| Formula | Space group | Functional | Formation energy [eV/atom] |
|---|---|---|---|
| TiCoRuCu | #216 | MACE-MPA-0 (machine-learned potential) | -0.11 |